First-principles data

crystal & symmetry & system & functional & e²qQ/h of ²⁷Al [MHz] & spin density integrated over the atom's Voronoi cell [electrons] \\
\hline
wurtzite AlN & P63mc & Mg on Al's site next to a vacancy of Al, charge -1, spin 3/2, about Cs symmetry, nucleus: Al with 4 N at 1.87 to 1.89 Å, 3.74 Å from the atom with the most spin, mean of 2 alike & DD-PBE0 on HSE06 geometries & -3.27 & 0.000 \\